{"compound": "Al₄As₄GaInSb₂", "space_group": "Cm", "method": "DFT (PBEsol)", "mean atomic volume [Å³/atom]": 25.6}
{"compound": "(112̄0)-oriented 1H-AlCaSi surface", "system": "6.3 Å film", "method": "PBE+D3", "remark": "doubtful: it includes the strain energy of another functional's geometry", "γ_surf [J/m2]": 1.21}